Computed values

crystal  space group  system  functional  D(E) averaged from about 0.4 eV below to about 0.4 eV above EF [states/eV per atom]
Sn6Re6Sc  P6/mmm, No. 191  at the lattice parameters of ScMn6Sn6  LDA  0.823